## a-InGaZnO$_{4}$ (cooling rate 3 K/ps), O atom (bonded to 1 In, 1 Ga and 1 Zn; to 1 Ga and 3 Zn without the defect; 1.67 Å from the defect) at interstitial H (charge -1; as a hydroxyl; nearest metals Ga at 2.4 Å, Zn at 2.5 Å, Ga at 2.5 Å, Zn at 2.7 Å and Zn at 2.8 Å)
HSE06 on r2SCAN geometries results
remark: such values missed their lab check; a learned potential made the glass; it may ionize in a larger cell; metals trap two of the electrons, and in HSE06 such forms are almost never as stable as charge +1; includes a lasting rearrangement of the glass
NQCC C_Q for ¹⁷O: 3.92 MHz

## amorphous In-Zn-O with In:Zn = 2:1, O atom (bonded to 3 In; 3.87 Å from the defect) at an O vacancy holding two H (charge 0; as two H on metals; the missing O was bonded to 4 In; nearest metals In at 2.1 Å, In at 2.2 Å, In at 2.7 Å, In at 3.0 Å and In at 3.5 Å)
HSE06 on r2SCAN geometries results
remark: such values missed their lab check; a learned potential made the glass; the structure isn't a minimum in HSE06
NQCC C_Q for ¹⁷O: 2.80 MHz

## amorphous oxide with a metal composition of In:Ga:Zn = 1:2:1, O atom (bonded to 2 In, 1 Ga and 1 Zn; 3.84 Å from the defect) at interstitial H (charge -1; as H on metal; nearest metals Zn at 1.6 Å, Ga at 1.8 Å, In at 3.1 Å, Ga at 3.2 Å and Ga at 3.2 Å)
HSE06 on r2SCAN geometries results
remark: such values missed their lab check; a learned potential made the glass; usually not the lowest form at this charge
NQCC C_Q for ¹⁷O: 3.59 MHz

## amorphous Ga-Zn-O with Ga:Zn = 2:1, O atom (bonded to 1 Ga and 2 Zn; to 2 Ga and 2 Zn without the defect; 3.23 Å from the defect) at an O vacancy (charge +2; the missing O was bonded to 2 Ga and 1 Zn; nearest metals Zn at 2.6 Å, Ga at 2.9 Å, Ga at 3.0 Å, Ga at 3.1 Å and Ga at 3.2 Å)
LAK on r2SCAN geometries results
remark: such values missed their lab check; a learned potential made the glass; the sign means little, as η is near 1
NQCC C_Q for ¹⁷O: -3.40 MHz

## amorphous oxide with a metal composition of In:Ga:Zn = 5:1:3, O atom (bonded to 2 In and 2 Zn; 3.21 Å from the defect) at an O vacancy holding one H (charge -1; as H on metal; the missing O was bonded to 3 In and 1 Zn; nearest metals In at 1.9 Å, Zn at 2.3 Å, In at 2.3 Å, In at 2.5 Å and In at 3.7 Å)
DFT (r2SCAN) results
remark: such values missed their lab check; a learned potential made the glass; it may ionize in a larger cell; metals trap two of the electrons, and in HSE06 such forms are almost never as stable as charge +1
NQCC C_Q for ¹⁷O: 2.43 MHz
quadrupolar asymmetry: 0.64

## amorphous oxide with a metal composition of In:Ga:Zn = 2:1:1, O atom (bonded to 2 In and 2 Zn; 2.77 Å from the defect) at an O vacancy (charge +2; the missing O was bonded to 3 In and 1 Zn; nearest metals In at 2.4 Å, Zn at 2.5 Å, In at 2.6 Å, In at 2.6 Å and In at 3.4 Å)
DFT (r2SCAN) results
remark: such values missed their lab check; a learned potential made the glass
NQCC C_Q for ¹⁷O: -1.70 MHz
quadrupolar asymmetry: 0.41